First-principles data

* Ru$_2$YGeSi (I4mm): r2SCAN+rVV10 average DOS within approximately ±0.2 eV of the Fermi level 0.473 states/eV per atom
* RuAsO$_4$ (I4$_1$md), neutral As vacancy (V$_{As}$), 24-atom simulation cell, with respect to the elemental phases: PET-OMAD-S (machine-learned potential) formation energy E$_f$ 2.84 eV
* BiGaCsH (11$\bar{2}$0) (P3m1), 13.6 Å thick: AM05 electron affinity χ 2.17 eV
* Al$_4$Cu$_2$Ag (I4mm): PET-MAD-S 1.6 (machine-learned potential) formation energy per atom -0.06 eV atom⁻¹
* Zn$_5$MgO$_6$ (100) (C2/m), 12.8 Å thick: EV93 calculated energy band gap 1.18 eV
* Ba$_3$As (11$\bar{2}$0) (R$\bar{3}$m), 9.2 Å thick: PET-OMat-S (machine-learned potential) surface formation energy 0.30 J/m^2
* NbSrO$_3$ (I4/mcm), neutral O vacancy (V$_{O}$) (6-fold site), 40-atom host supercell: HSE average DOS within approximately ±0.4 eV of the Fermi level 0.247 states/eV per atom
* Ca2Ag3AuGe2S8 (P2): r²SCAN (remark: doubtful: the cell and its end members may not have kept one structure) mixing energy relative to CaAg$_2$GeS$_4$ and CaAu$_2$GeS$_4$ in the I222 structure 5.462 meV per atom
* Al$_3$BN$_2$P$_2$ (P3m1): vdW-DF-cx average DOS within approximately ±0.2 eV of the Fermi level 0.051 states/eV per atom
* In2SnBr2I2 (C2/m), (001) surface, 15.0 Å film: r²SCAN calculated energy band gap 1.72 eV
* ZnCd$_5$S$_4$Se$_2$ (P3m1), neutral S vacancy (V$_{S}$) (site 1 of 4), 36-atom simulation cell, with respect to the elemental phases: HSE (remark: doubtful: it includes the strain energy of another functional's geometry) formation energy E$_f$ 3.11 eV
* Tl$_2$LaRbI$_6$ (R3), Pb atom occupying a Tl lattice site (Pb$_{Tl}$) (site 1 of 2), 1 out of 6: PBEsol+D3(BJ) net spin magnetic moment per cell 1 μ_B, highest spin magnetic moment among all atomic sites 0.448 μ_B
* GaIn$_4$PSb$_4$ (Cm), neutral In vacancy (V$_{In}$) (site 1 of 4), 30-atom host supercell: r²SCAN calculated width of the largest electronic gap close to E$_F$ 0.346 eV, calculated ε(lowest unoccupied) − ε(highest occupied) 0.000 eV
* cinnabar-type mercury oxide, Co atom occupying a Hg lattice site (Co$_{Hg}$), doped with 16.7% cobalt: rev-vdW-DF2+U net spin magnetic moment per cell 3 μ_B, highest spin magnetic moment among all atomic sites 2.752 μ_B
* LaIr2PdAl4 (R-3m), (10-10) surface, 3.7 Å film: r2SCAN+SOC (remark: doubtful) average DOS within approximately ±0.2 eV of the Fermi level 0.534 states/eV per atom
* YSc4Ir5 (P4/mmm), neutral Sc-on-Y antisite, 40-atom cell, from the pure elements: r2SCAN+SOC (remark: doubtful: it includes the strain energy of another functional's geometry) formation energy E$_f$ -0.50 eV
* Pb$_5$SnS$_3$Te$_2$Se (Cm): HSE optical transition energy (median) 2.934 eV
* ordered In$_{0.5}$Ga$_{0.5}$Se (P3m1), 2D sheet, thickness 1 layer: LDA (remark: doubtful) electron affinity χ 4.58 eV
* AuPtB$_2$ (F222): MVS reflectance (589 nm) 34.02 %, real refractive index (589 nm) 2.052, real refractive index (193 nm) 1.675, optical extinction coefficient at a wavelength of 193 nm 1.931
* FrAlGe (P4/nmm), (101) surface, 7.9 Å film: r²SCAN average nearest-neighbor distance ⟨d$_{NN}$⟩ 2.888 Å, geometric slab thickness excluding atomic radii 8.656 Å, minimum interatomic distance 2.480 Å
* Ti$_3$Si$_5$C$_8$ (Pm), neutral C vacancy (V$_{C}$) (site 6 of 8), 32-atom host supercell: GGA-PBEsol (remark: doubtful: the moment doesn't fit the electron count, so bands are partly filled on this k-mesh) net spin magnetic moment per cell 1.002 μ_B, highest spin magnetic moment among all atomic sites 0.144 μ_B
* rubidium iodate (RbIO$_3$) (Pmn2$_1$): MS1 (remark: doubtful: it includes the strain energy of another functional's geometry) formation energy per atom -1.06 eV atom⁻¹
* AlAuHf (P6$_3$/mmc): GGA-PBEsol second-order elastic constant C$_{33}$ 140.6 GPa, second-order elastic constant C$_{44}$ 61.33 GPa, Hill-averaged Poisson ratio 0.335, longitudinal acoustic velocity (polycrystalline average) 4.099 km/s, polycrystalline shear wave velocity 2.040 km/s, elastic-constant Debye temperature T$_D$ 262.4 K
* MoV$_3$ (Fm$\bar{3}$m), neutral vanadium vacancy (Vac$_{V}$) (next to 4 Mo and 4 V), V-rich limit, 32-atom supercell: r2SCAN+D3(BJ)+SOC formation energy E$_f$ 3.01 eV
* Ni$_3$Rh$_2$, (0001) thin film, roughly 10 Å in thickness, a {111} face of the cubic parent, outermost nickel substituted with copper: HISS average DOS within approximately ±0.2 eV of the Fermi level 0.321 states/eV per atom, spin polarization near E$_F$ -5.70 %, highest spin magnetic moment among all atomic sites 1.304 μ_B
* Zn$_3$HgSSe$_3$ (P1), neutral antisite S on the Se sublattice (S$_{Se}$) (next to 1 Hg and 3 Zn), 32-atom simulation cell, with respect to the elemental phases: LDA (remark: doubtful: it includes the strain energy of another functional's geometry) formation energy E$_f$ -0.20 eV
* Cs$_4$O$_5$At (I4), F atom occupying an O lattice site (F$_{O}$) (site 2 of 2), 1 out of 15: r²SCAN average DOS within approximately ±0.4 eV of the Fermi level 0.198 states/eV per atom
* Nb2VRh (P42/mmc), Zr substituting for V, 1 in 8: r²SCAN average DOS within approximately ±0.4 eV of the Fermi level 0.883 states/eV per atom
* AlGaZn$_2$Ca (I$\bar{4}$m2), In atom occupying a Zn lattice site (In$_{Zn}$), 1 out of 10: optB88-vdW average DOS within approximately ±0.4 eV of the Fermi level 0.326 states/eV per atom
* V4C3 (R-3m), (10-11) surface, 7.5 Å film: HSE (remark: doubtful: it includes the strain energy of another functional's geometry) surface formation energy 3.61 J/m^2
* Al$_3$IrHf$_3$Si$_2$ (P$\bar{6}$2m): GGA-PBEsol formation energy per atom -0.74 eV atom⁻¹
* Au$_3$LaSr (001) (Cmcm), 9.1 Å thick: r2SCAN+SOC work function Φ 3.17 eV